DFT results

[r²SCAN+rVV10] NMe3 adsorbed on fluorinated α-Al2O3(0001), with 15.3 bridging F per nm², 0.73 intact molecules per nm²: shortest non-bonded adsorbate N to surface Al distance = 3.10 angstrom